1. GeSiO4 (space group No. 65), neutral Si antisite on the Ge site, supercell of 24 atoms: HSE06@PBE theoretical maximum gap around the Fermi energy 4.713 eV, theoretical energy of the lowest unoccupied state relative to the highest occupied state 4.713 eV
2. wurtzite SnC, neutral Sn antisite on the C site, supercell of 36 atoms: r2SCAN theoretical maximum gap around the Fermi energy 0.585 eV, theoretical energy of the lowest unoccupied state relative to the highest occupied state 0.585 eV